DFT results

When Cu2MgS3SiTe in #8 is calculated with HSE06 hybrid DFT, the theoretical band gap E_g is 2.17 eV. We ran GW (G0W0 from PBE) on ordered CdAs1.5P0.5 in #5 and found that its theoretical band gap E_g is 0.81 eV. When BaPtSn3 in #107 (in the BaPtGe3 lattice) is calculated with r2SCAN meta-GGA, the theoretical band gap E_g is 0.00 eV. We ran vdW-DF-C09 on ordered Rb0.5Li0.5CuBr2 in #23 and found that its theoretical band gap E_g is 2.02 eV. Measurements on CdI2 (phase not stated) find a band gap of 3.5 eV. We ran mTASK on 6H-CdI2 in #156 and found that its theoretical band gap E_g is 3.63 eV. We ran HISS on Al2As2InSb in #8 and found that its theoretical band gap E_g is 1.87 eV. We ran r2SCAN+SOC on N6Nb3Ti2Zr in #123 and found that its theoretical band gap E_g is 0.00 eV. We ran HISS on Sn2Si3 in R3m and found that its theoretical band gap E_g is 0.58 eV. In the lab, CuOSeY (P4/nmm) at ambient pressure shows an optical gap of 2.58 eV (polycrystal, bulk). When CuOSeY in #129 (under 7.5 GPa) is calculated with HSE06 hybrid DFT, the theoretical band gap E_g is 2.80 eV. When BCu3Mg in #221 (in the MgNi3B lattice) is calculated with DFT (PBEsol), the theoretical band gap E_g is 0.00 eV. We ran HSEsol on ordered In0.5Al0.5P0.5Sb0.5 in #17 (in the InAlAsSb lattice) and found that its theoretical band gap E_g is 0.82 eV. When AlCuNb in #129 is calculated with HSE06 hybrid DFT, the theoretical band gap E_g is 0.00 eV. When NTiZr3 in #221 is calculated with LDA+SOC, the theoretical band gap E_g is 0.00 eV. We ran HISS+SOC on BeAgAuGeO4 in I-4 and found that its theoretical band gap E_g is 1.68 eV. We ran HSE06 hybrid DFT on Ti2Pt in C2/m and found that its theoretical band gap E_g is 0.00 eV. When STeTlY in #160 is calculated with HSE06 hybrid DFT, the theoretical band gap E_g is 1.85 eV. When half-Heusler TiPtGe in F-43m (+1.5% uniaxial strain along [110], other dimensions held) is calculated with GW (G0W0 from HSE06), the theoretical band gap E_g is 1.38 eV. When MnAu (phase not stated) is measured, the band gap is 0 eV (metallic, no gap). We ran r2SCAN+rVV10 on MnAu in P4/mmm and found that its theoretical band gap E_g is 0.00 eV. We ran HSE06 hybrid DFT on ordered PbSi0.25Ge0.75 in #156 (-0.75% equibiaxial strain in (10-10)) and found that its theoretical band gap E_g is 0.00 eV. We ran RS-DDH on AlBiLiO6Sc in #146 and found that its theoretical band gap E_g is 3.25 eV. We ran DD-PBE0 on BrClCs2F2 in #107 and found that its theoretical band gap E_g is 6.59 eV. We ran TASK on 3R-MoS2 in #160 (under uniaxial strain of -2% in the [1-100] direction) and found that its theoretical band gap E_g is 1.36 eV. When Cr2O6Sr3 in #139 is calculated with BEEF-vdW, the theoretical band gap E_g is 0.00 eV. When Lu2MgO6Si in #148 is calculated with r2SCAN50+SOC, the theoretical band gap E_g is 10.51 eV. We ran evGW@r2SCAN on Al4As3Bi in #215 (in the Ga4As3Bi lattice) and found that its theoretical band gap E_g is 1.28 eV. We ran HSE06 hybrid DFT on ordered Ga0.25Sc0.25In0.5N in #8 (+2% (100) biaxial strain, out-of-plane dimension fixed) and found that its theoretical band gap E_g is 1.89 eV. When AuBiTe2 in #166 (in the InBiTe2 lattice) is calculated with AM05, the theoretical band gap E_g is 0.00 eV. We ran evGW0@r2SCAN on orthorhombic LaO3Y in #62 and found that its theoretical band gap E_g is 8.06 eV. We ran HISS on Al3PtTiW in #38 and found that its theoretical band gap E_g is 0.00 eV. We ran HISS+SOC on I4Li2Pb in #12 and found that its theoretical band gap E_g is 2.81 eV. We ran HSE06 hybrid DFT on Pd5Rh in #123 and found that its theoretical band gap E_g is 0.00 eV. We ran DFT (PBEsol) on Ag2ZnSiTe4 in I-42m (remark: doubtful: the gap is so narrow that the bands may be crossed or inverted) and found that its theoretical band gap E_g is 0.08 eV.